First-principles data

| Crystal | Symmetry | System | Functional | Remark | Result |
|---|---|---|---|---|---|
| Ba2Zn2PAsO | Cm, monoclinic | - | HSE | - | calculated energy band gap 1.59 eV |
| Mg2HgZnSe4 | I-4, tetragonal | - | HSE | - | V/N 26.2 Å3/atom |
| Sc3NbPd12 | P4/mmm, tetragonal | V_{Sc}[0] (site 1 of 2), 32-atom simulation cell | r²SCAN | - | mean outward relaxation of the nearest neighbours around the defect -0.037 Å; displacement d_max of the most displaced host atom 0.117 Å |
| SrLaAuSTe2 | Cmcm, orthorhombic | V_{Au}[0], pure-element reservoirs, 36-atom supercell | r²SCAN | - | defect formation enthalpy ΔHf 0.46 eV |
| Nb3WCN3 | P3m1, trigonal | (11-20) surface, d_slab = 4.4 Å | MACE-MPA-0 (machine-learned potential) | - | surface energy 2.33 J/m^2 |
| Hf2TiNbN4 | I-4m2, tetragonal | (100) surface, d_slab = 4.4 Å | HSE | - | work function φ 2.31 eV |
| SrAg2SnS3Se | P1 | neutral Ag vacancy (site 1 of 2), 32-atom cell | r²SCAN | - | mean outward relaxation of the nearest neighbours around the defect 0.078 Å; displacement d_max of the most displaced host atom 0.240 Å |
| TeOSe | P21/m, monoclinic | P_{Se}, 1 out of 8 | DSH | - | calculated energy gap between occupied and unoccupied states 1.034 eV; total spin moment per cell 1 Bohr magnetons; maximum site-projected spin moment 0.523 Bohr magnetons |
| Ba4Zn2In | R-3m, rhombohedral | (10-11) surface, d_slab = 9.8 Å | PET-OMAD-S (machine-learned potential) | - | surface energy 0.17 J/m^2 |
| La2PtSi2 | C2/m, monoclinic | - | r²SCAN+SOC | - | electronic density of states near the Fermi level (within about 0.4 eV) 0.564 states/eV per atom |
| Mg5ZnIn2 | C2/m, monoclinic | Cd_{In}, 1 out of 8 | HSE | doubtful: it includes the strain energy of another functional's geometry | substitution energy 0.02 eV |
| Sr2Zn3As2O2 | I4/mmm, tetragonal | (100) surface, d_slab = 4.1 Å | vdW-DF-C09 | doubtful: it includes the strain energy of another functional's geometry | surface energy 1.17 J/m^2 |
| Ca2MgRh2 | P4/mbm | (100) surface, 6.9 Å film | LDA | doubtful: it includes the strain energy of another functional's geometry | surface energy 1.31 J/m^2 |
| CaIrO3-type MgSiO3 | - | Rh_{Mg}, 1 out of 12 | HSE | - | a 2.676 Å; b 9.164 Å; c-axis lattice parameter 6.694 Å; ⟨dNN⟩ (dopant site, 8-fold coordination) 2.284 Å; volumetric strain based on volume per atom 1.490 % |
| Zr2MnCu | P4/mmm, tetragonal | (110) surface, d_slab = 6.8 Å | GGA-PBEsol | - | surface energy 1.92 J/m^2 |
| ZrCoSi | Pnma, orthorhombic | Ge_{Si}, 12.5% Ge doping | LDA | - | electronic density of states near the Fermi level (within about 0.4 eV) 0.721 states/eV per atom |